Computed values

When V substituting for Ti in TiAl2 in I41/amd (1 in 8) is calculated with DFT-LDA, the density of states within about 0.4 eV of the Fermi level is 0.510 states/eV per atom.

We ran DFT (PBEsol) on substitutional manganese on the cobalt site in CoGaGe in P4/nmm (site fraction 1/8) and found that its density of states within about 0.4 eV of the Fermi level is 0.512 states/eV per atom, its spin polarisation near the Fermi level is 3.09 %, its net spin moment of the cell is 1.577 μB and its largest spin moment on one atom is 0.482 μB.

When substitutional germanium on the arsenic site (next to 6 Zr) in As2HfSb2Zr3 in P3m1 (site fraction 1/8) is calculated with r2SCAN meta-GGA, the density of states within about 0.4 eV of the Fermi level is 0.343 states/eV per atom.

When substitutional lead on the titanium site in AlNTi2 MAX phase (25% Pb doping) is calculated with r2SCAN meta-GGA (remark: doubtful: the average over energy may be far from the value at the Fermi level itself, and can even change the other way), the density of states within about 0.4 eV of the Fermi level is 0.430 states/eV per atom.

We ran r2SCAN+rVV10 on a neutral hafnium-on-chromium antisite in Cr2Hf2N5Zr in R-3m (cell size N_atoms = 40) and found that its density of states within about 0.4 eV of the Fermi level is 0.291 states/eV per atom, its spin polarisation near the Fermi level is 3.09 %, its net spin moment of the cell is 18.56 μB and its largest spin moment on one atom is 2.571 μB.

When substitutional tin on the aluminum site in Al4CoNi2Pt in I4/mmm (site fraction 1/16) is calculated with MGGAC, the density of states within about 0.4 eV of the Fermi level is 0.311 states/eV per atom, the spin polarisation near the Fermi level is -7.78 %, the net spin moment of the cell is 7.145 μB and the largest spin moment on one atom is 1.482 μB.

When W substituting for Hf in HfCo4Ga3 in P4/mmm (1 in 4) is calculated with r2SCAN meta-GGA, the density of states within about 0.4 eV of the Fermi level is 0.457 states/eV per atom, the spin polarisation near the Fermi level is 27.01 %, the net spin moment of the cell is 9.447 μB and the largest spin moment on one atom is 0.748 μB.

When F6Li2Nb in C2/m is calculated with DFT (PBEsol) (remark: doubtful: the average over energy may be far from the value at the Fermi level itself, and can even change the other way), the density of states within about 0.4 eV of the Fermi level is 0.880 states/eV per atom.

When NbMoS2Se2 in C2/m is calculated with HSE06+D3(BJ), the density of states within about 0.4 eV of the Fermi level is 0.359 states/eV per atom.

We ran HSE06 hybrid DFT on substitutional zirconium on the scandium site in Pt2ScSi2 in P4/nmm (site fraction 1/8) and found that its density of states within about 0.4 eV of the Fermi level is 0.342 states/eV per atom.

When Ni3Si2Y in P6_3/mmc is calculated with vdW-DF3-opt1, the density of states within about 0.4 eV of the Fermi level is 0.582 states/eV per atom.

When substitutional zinc on the germanium site (next to 10 Mo) in Ge3Mo5 in C2/c (site fraction 1/12) is calculated with r2SCAN+SOC, the density of states within about 0.4 eV of the Fermi level is 0.574 states/eV per atom.

When Fe8PtTi3 in P3m1 is calculated with DFT (PBEsol), the density of states within about 0.4 eV of the Fermi level is 1.200 states/eV per atom, the spin polarisation near the Fermi level is -9.31 % and the largest spin moment on one atom is 1.411 μB.

When a neutral vacancy on the indium sublattice in Cu2InO4 in I4_1/a (cell size N_atoms = 28) is calculated with DFT (PBEsol), the density of states within about 0.4 eV of the Fermi level is 0.272 states/eV per atom, the net spin moment of the cell is 0.000 μB and the largest spin moment on one atom is 0.000 μB.

When a neutral vacancy on the platinum sublattice (site 3 of 3) in Ca2CuGe3Pt4 in P-4m2 (cell size N_atoms = 30) is calculated with optB88-vdW, the density of states within about 0.4 eV of the Fermi level is 0.485 states/eV per atom.

We ran r2SCAN meta-GGA on a neutral Fe-on-Si antisite (next to 1 Fe, 6 Mn and 6 Si) in Mn3FeSi4 in R3 (32-atom cell) and found that its density of states within about 0.4 eV of the Fermi level is 0.449 states/eV per atom, its spin polarisation near the Fermi level is -31.05 %, its net spin moment of the cell is 34.4 μB and its largest spin moment on one atom is 2.941 μB.

We ran DFT (PBEsol) on Cu4Sn2Sr in I4/mcm and found that its density of states within about 0.4 eV of the Fermi level is 0.296 states/eV per atom.

We ran WC on CaLa3Te4 in P6_3/mmc and found that its density of states within about 0.4 eV of the Fermi level is 0.618 states/eV per atom.

When L12 Cu3Pd in Pm-3m is calculated with DFT (PBEsol), the density of states within about 0.4 eV of the Fermi level is 0.398 states/eV per atom.

When Nb substituting for Ta in Ti3TaRu2 in P4/mmm (1 in 4) is calculated with HSE06 hybrid DFT, the density of states within about 0.4 eV of the Fermi level is 0.476 states/eV per atom.

We ran AM05 on Ba3LiO9Ru2 in P-3m1 and found that its density of states within about 0.4 eV of the Fermi level is 0.628 states/eV per atom.

We ran SOGGA on Pd6CuGa in P4/mmm and found that its density of states within about 0.4 eV of the Fermi level is 0.920 states/eV per atom.

We ran HSE06 hybrid DFT on Ba4O3 in R-3m and found that its density of states within about 0.4 eV of the Fermi level is 0.328 states/eV per atom.

We ran DFT-LDA on Li substituting for Sc in Sc2C in P-3m1 (1 in 18) and found that its density of states within about 0.4 eV of the Fermi level is 0.797 states/eV per atom.

When InPd4Y5 in P4/mmm is calculated with DFT (PBEsol), the density of states within about 0.4 eV of the Fermi level is 0.673 states/eV per atom.

We ran r2SCAN meta-GGA on substitutional hafnium on the zirconium site (next to 12 Cr and 4 Zr) in AlCr8Zr3 in P3m1 (site fraction 1/9) and found that its density of states within about 0.4 eV of the Fermi level is 0.937 states/eV per atom.

When a neutral molybdenum-on-silver antisite in AgMo7 in P4/mmm (cell size N_atoms = 32) is calculated with mBEEF, the density of states within about 0.4 eV of the Fermi level is 0.741 states/eV per atom.

We ran r2SCAN meta-GGA on a neutral rhodium-on-magnesium antisite in GaMg2Rh in P6_3/mmc (cell size N_atoms = 32) and found that its density of states within about 0.4 eV of the Fermi level is 0.437 states/eV per atom.

We ran MS0 on Co2Fe3Ni5 in P3m1 and found that its density of states within about 0.4 eV of the Fermi level is 0.796 states/eV per atom, its spin polarisation near the Fermi level is -58.49 % and its largest spin moment on one atom is 2.707 μB.

When substitutional titanium on the hafnium site in HfMg2Rh4Zr in P4/mmm (site fraction 1/4) is calculated with DFT (PBEsol), the density of states within about 0.4 eV of the Fermi level is 0.318 states/eV per atom.

When substitutional germanium on the silicon site (site 2 of 4) in HfMo3Si8Ti4 in Pmm2 (site fraction 1/16) is calculated with HSE06 hybrid DFT, the density of states within about 0.4 eV of the Fermi level is 0.367 states/eV per atom.

We ran r2SCAN meta-GGA on a neutral Si vacancy (5-fold site) in GdAu2Si2 in P4/nmm (30-atom cell) and found that its density of states within about 0.4 eV of the Fermi level is 0.347 states/eV per atom, its spin polarisation near the Fermi level is -2.04 %, its net spin moment of the cell is 42.77 μB and its largest spin moment on one atom is 6.829 μB.